compound  system  functional  remark  result
Au single atom on pristine GaSe monolayer, free-standing  at its landing site  r²SCAN+rVV10  this method missed its lab check  perpendicular distance from the mid-plane of the sheet 4.25 Å
one K atom on free-standing graphene with a six-atom hole (one ring) whose 6 rim atoms each carry one H  where it lands  r²SCAN+rVV10  this method missed its lab check  perpendicular distance from the mid-plane of the sheet 2.55 Å
single Zr adatom on freestanding single-layer h-BN with an N-centred tetravacancy (central N and its three neighbours removed)  at its landing site  r²SCAN+rVV10  this method missed its lab check  perpendicular distance from the mid-plane of the sheet 0.01 Å
Y on free-standing 1L h-BN with an H-passivated single-ring hexavacancy, one H on each of its 6 edge atoms  transition state for permeation through the layer  r²SCAN+rVV10  -  perpendicular distance from the mid-plane of the sheet 0.18 Å; Bader partial charge of yttrium 1.11 e; Hirshfeld magnetic moment of Y 1.50 Bohr magnetons; total magnetisation 3 Bohr magnetons; shortest Y-H distance 2.12 Å; shortest Y-N distance 2.57 Å
one Pt atom on free-standing monolayer 1H-TaS2 with two S vacancies, one in each face and as close as they can be  where it lands  rev-vdW-DF2  the same calculation in r2SCAN+rVV10 missed its lab check  perpendicular distance from the mid-plane of the sheet 1.20 Å
one Ni atom on a free-standing 1H-MoS2 monolayer with an S tetravacancy, two adjacent sites vacant in both the top and bottom faces  transition state for permeation through the layer  r²SCAN+rVV10  -  perpendicular distance from the mid-plane of the sheet 0.32 Å; Bader partial charge of nickel -0.26 e; Hirshfeld magnetic moment of Ni 0.24 Bohr magnetons; total magnetisation 0 Bohr magnetons; shortest Ni-Mo distance 2.23 Å; shortest Ni-S distance 2.41 Å
Cr adatom on a free-standing 1T-ZrS2 monolayer with a nearest-neighbour S divacancy across the layer, one vacancy in the top and one in the bottom face  transition state for permeation through the layer  r²SCAN+rVV10  -  perpendicular distance from the mid-plane of the sheet 0.27 Å; Bader partial charge of chromium 0.51 e; shortest Cr-S distance 2.39 Å; shortest Cr-Zr distance 2.72 Å; deformation energy of the sheet 0.69 eV
single Zr atom on freestanding monolayer 1H-MoS2 with one Mo and its six coordinating S atoms removed  transition state for permeation through the layer  r²SCAN+rVV10  the saddle is unconfirmed  perpendicular distance from the mid-plane of the sheet 0.17 Å; Bader partial charge of zirconium 1.18 e; Hirshfeld magnetic moment of Zr 0.15 Bohr magnetons; total magnetisation 2 Bohr magnetons; shortest Zr-Mo distance 2.99 Å; deformation energy of the sheet 0.26 eV
one Nb atom on free-standing graphene with a divacancy whose 4 rim atoms are replaced by O  at its deepest site  r²SCAN+rVV10  a lower state that displaces an atom of the sheet isn't counted  perpendicular distance from the mid-plane of the sheet 0.01 Å; Bader partial charge of niobium 2.07 e; Hirshfeld magnetic moment of Nb 0.57 Bohr magnetons; total magnetisation 1 Bohr magnetons; shortest Nb-O distance 1.98 Å; shortest Nb-C distance 2.00 Å
one Ru atom adsorbed on 4% biaxially tensile-strained free-standing pristine monolayer 1H-MoS2  at the site of strongest binding  r²SCAN+rVV10  -  perpendicular distance from the mid-plane of the sheet 1.31 Å; Bader partial charge of ruthenium 0.22 e; Hirshfeld magnetic moment of Ru 0.00 Bohr magnetons; total magnetisation 0 Bohr magnetons; shortest Ru-Mo distance 2.15 Å; shortest Ru-S distance 2.26 Å
single Pb adatom on freestanding single-layer h-BN with an N-centred tetravacancy (central N and its three neighbours removed)  at its landing site  r²SCAN+rVV10  this method missed its lab check  perpendicular distance from the mid-plane of the sheet 1.14 Å
Au single atom on pristine 1H-phase NbS2 monolayer, free-standing  transition state for permeation through the layer  rev-vdW-DF2  -  perpendicular distance from the mid-plane of the sheet 0.75 Å; Bader partial charge of gold -0.10 e; Hirshfeld magnetic moment of Au 0.00 Bohr magnetons; total magnetisation 0 Bohr magnetons; shortest Au-S distance 2.34 Å; shortest Au-Nb distance 2.79 Å